Simulation summary

Compound & Space group & Case & Method & Remark & Mean initial-state Ge 2p binding energy shift of 4 atoms at 2.1 Å from the defect centre, relative to the pristine crystal [eV] & Mean initial-state Ge 2p binding energy shift of 11 atoms at 3.9 Å from the defect centre, relative to the pristine crystal [eV] & Mean initial-state Ge 2p binding energy shift of 4 atoms at 4.7 Å from the defect centre, relative to the pristine crystal [eV] \\
\hline
diamond-cubic Ge & Fd-3m & C_Ge center, experimental lattice constants, q = 0 & r²SCAN & such values missed their lab check; one k-point can split like atoms by about 0.3 eV & 0.43 & 0.04 & -0.07 \\